| Crystal | Symmetry | Case | Functional | Remark | Carbon-13 contact hyperfine coupling [MHz] | b(¹³C) (where A∥ = a + 2b) [MHz] | Site spin magnetisation (Voronoi-cell integration) [electrons] |
|---|---|---|---|---|---|---|---|
| cubic C | Fd$\bar{3}$m | nearest-neighbor As$_{C}$–C$_{i}$ pair, charge 0, spin 1/2, about Cs symmetry, nucleus: C with 3 C at 1.33 to 1.40 Å, part of the defect and with the most spin | PBEsol on HSE06 geometries | its atoms moved far from the named sites | 48.6 | 72.6 | 0.604 |
| 4H-SiC | - | Mo$_{i}$ center, 4H polytype, charge +3, spin 3/2, about C3v symmetry, nucleus: C with 4 Si at 1.76 to 1.89 Å, 4.02 Å from the atom with the most spin, mean of 3 alike | DD-PBE0 on HSE06 geometries | the ground state is unsure | 3.26 | 1.03 | 0.025 |